{"formula": "gas-phase reaction SbH2(NEtMe) → SbH2 + NEtMe", "xc": "PBE0-D3(BJ)", "Sb-L bond length in the reactant (L = leaving ligand, bound through N) [Å]": 2.030, "total Mayer-Wiberg bond order to the leaving ligand": 0.88, "relaxed force constant of the bond that breaks [N/m]": 253, "q_Bader(leaving ligand) in the reactant [e]": -0.50, "non-ZPE-corrected dissociation energy to fragments in their unrelaxed geometries [kJ/mol]": 216}